Calculated properties

compound, system, method, remark, QTAIM charge of the reacting Ge atom in the transition state [e], QTAIM charge of the reacting O atom in the transition state [e], QTAIM charge of the reacting C atom in the transition state [e], QTAIM charge of the reacting I atom in the transition state [e]
clean rutile GeO2(110) surface, "etch step CF3I(g) → CF3 (on 1 O) + I (on 1 Ge) (CF3I breaking its C-I bond), cell area 1.07 nm²", r2SCAN+rVV10, sensitive to the slab's thickness; charges from the smooth valence density, 2.33, -1.18, 2.32, -0.20